Calculated properties

β-Si3N4(0001) with 6.0 NH2 and 6.0 NH per nm², band of the antisymmetric N-H stretch of weakly hydrogen-bonded NH2 bonded to Si (2 modes per cell) at the reacting site before the step N-H* + SiMe2(NMe2)2 → N-SiMe2(NMe2)* + HNMe2, 1.5 nm² cell / r2SCAN+rVV10 (remark: not checked against measurements) / I_IR per cell (E ⊥ surface): 7.2 km/mol
gas-phase reaction CuCp(NMe3) → CuCp + NMe3 / r2SCAN-D4//PBE0-D3(BJ) (remark: this method missed its lab check) / reaction enthalpy for bond cleavage at 298 K: 171.0 kJ/mol